First-principles data

| Compound | Case | Theory | Remark | Result |
|---|---|---|---|---|
| In2O3 with an amorphous structure | O atom (neighbours In at 2.03 Å (which has 5 O), In at 2.06 Å (6 O), In at 2.12 Å (6 O)), no defects, quench #6, broadening = 1 eV, energy calibrated to expt. ZnO peak | r²SCAN with a full core hole | not checked against measurements; a learned potential made the glass | oxygen K-edge photoabsorption cross section at peak 1 of 5 0.72 Mb; O K-edge XAS peak cross-section (peak 2 of 5) 0.76 Mb; σ_abs at the 3rd of 5 O K-edge peaks 0.61 Mb; oxygen K-edge X-ray absorption cross section at peak 4 of 5 0.65 Mb; oxygen K-edge X-ray absorption cross section at peak 5 of 5 0.58 Mb |
| otherwise hydrogen-terminated Si(110) surface | gain peak (mostly the Si-H stretch of SiH bonded to three Si) in the infrared difference spectrum (after less before, reacting groups only, field normal to the surface, 20 cm-1 line width) of the step Br* + H* → HBr(g) (at two bonded surface atoms (Ge-Br and Ge-H)), simulation cell of 1.3 nm² | r²SCAN+rVV10 | not checked against measurements; the product may have lower forms | IR intensity gained per cell (single-line equivalent at equal height) 28 km/mol |
| a-InGaZnO4 (cooling rate 3 K/ps) | Zn atom (bonded to 4 O; 3.87 Å from the defect) at interstitial H (charge -1; as a hydroxyl; nearest metals Ga at 2.4 Å, Zn at 2.4 Å, In at 2.5 Å, In at 2.8 Å and Ga at 3.3 Å) | LAK on r²SCAN geometries | such values missed their lab check; a learned potential made the glass; it may ionize in a larger cell; metals trap two of the electrons, and in HSE06 such forms are almost never as stable as charge +1; includes a lasting rearrangement of the glass; the sign means little, as η is near 1 | C_Q(⁶⁷Zn) 24.2 MHz |
| hydroxylated m-ZrO2(-111) with 4.5 bridging OH groups per nm² | reaction O-Zr(C5H5)(NMe2)2* + OH → O-Zr(C5H5)(NMe2)(OH)* + NMe2 (ligand's substitution by a radical; following O-H* + ZrCp(NMe2)3 → O-Zr(C5H5)(NMe2)2* + HNMe2; the grafted Zr is bonded to two O of the surface), surface supercell of 1.33 nm² | r²SCAN+rVV10 | - | bond distance of the new Zr-O bond in the product state 2.13 Å |